Simulation summary

We ran DFT (PBE) on Er2Cr15Ga2C3 (R-3m) and found that its volume per atom is 13 Å3/atom.